DFT results

[LAK with a full core hole on r2SCAN geometries] amorphous InGaZnO4 of low density (5.53 g/cm³), O atom (neighbours Ga at 1.83 Å (which has 4 O), In at 2.14 Å (6 O), Zn at 2.15 Å (4 O), In at 2.59 Å (5 O)), defect-free, quenched sample 7, 1 eV broadening, energy scale calibrated to ZnO's measured peak (remark: such values missed their lab check; a learned potential made the glass): rising-edge energy at 0.25 Mb in the O K-edge absorption spectrum = 531.72 eV, centroid energy of the O K-edge absorption spectrum between 528 and 548 eV = 538.10 eV, E_peak (O K-edge XAS, peak 1 of 3) = 533.3 eV, O K-edge NEXAFS peak energy (2nd peak out of 3) = 535.5 eV, energy of the 3rd of 3 absorption maxima at the oxygen K edge = 542.9 eV